First-principles data

When orthorhombic Ta3CN2 (space group Amm2) is calculated with LDA, the density of electronic states g(E) within roughly 0.2 eV on either side of the Fermi level is 0.222 states/eV per atom.
When orthorhombic Zr2PtPd (space group Cmmm) is calculated with HISS, the density of electronic states g(E) within roughly 0.2 eV on either side of the Fermi level is 0.769 states/eV per atom and the Fermi-surface average of vF is 5.060 10⁵ m/s.
When cubic VRu3 (space group Pm-3m) is calculated with WC, the density of electronic states g(E) within roughly 0.2 eV on either side of the Fermi level is 1.182 states/eV per atom and the Fermi-surface average of vF is 4.395 10⁵ m/s.
When tetragonal Au3Pd2 (space group I4/mmm) is calculated with LDA (remark: doubtful), the density of electronic states g(E) within roughly 0.2 eV on either side of the Fermi level is 0.491 states/eV per atom.